{"formula": "surface-hydroxylated (0001) α-Al2O3 (areal density of bridging OH = 15.3 nm⁻²)", "case": "O atom (bonded to C and Hf; accepting an H bond from O; one of 4 alike) of intact adsorbed Hf(OEt)4, coverage 0.73 × 10¹⁴ cm⁻²", "xc": "HSE06 ΔSCF on r²SCAN+rVV10 geometries", "remark": "not checked against measurements", "core-level O 1s binding-energy shift (relative to O bonded to C and Hf in gaseous Hf(OEt)4, a mean over 4 such atoms) [eV]": -0.86}
{"formula": "CH2OH on Rh(211) with 1.7 preadsorbed MeCp ligands per nm²", "case": "slab cell with a surface area of 1.78 nm²", "xc": "r²SCAN+rVV10//rev-vdW-DF2", "remark": "the same calculation in rev-vdW-DF2 missed its lab check on clean surfaces; the layer has a lower arrangement that the search missed; the slab's lower magnetic state isn't used", "formation energy referenced to gas-phase CH4, H2O and H2 [eV]": 0.60}